| compound | system | theory | remark | lower limit of the common logarithm of the Pt(111)-to-SiO2 uptake-rate ratio at 250 °C | lower limit of the common logarithm of the Pt(111)-to-SiO2 uptake-rate ratio at 350 °C | maximum log10 ratio of uptake rates, Pt(111) over SiO2, at 250 °C (upper bound) | maximum log10 ratio of uptake rates, Pt(111) over SiO2, at 350 °C (upper bound) |
|---|---|---|---|---|---|---|---|
| Pt(111) (clean) vs. a-SiO2 (4.1 OH nm⁻²) | initial uptake of tricarbonyl(trimethylenemethane)ruthenium after the inhibitor trimethoxy(propyl)silane (100 Pa; a layer with a one-molecule gap in each cell wherever it stays), P_prec = 10 Pa | transition-state theory on rev-vdW-DF2//r2SCAN+rVV10 (no better than guessing on published processes) | this method missed its lab check on sticking probabilities; first steps on ideal surfaces, not a film's selectivity; one patch of a glass that a learned potential made; the limits are for a further step that takes 1 s or no time; the reference surface relaxed to a lower form; the slab has a lower form; this approach missed its lab check on selectivity; uptake on Pt(111) is rough | 7.9 | 7.5 | 10.3 | 11.6 |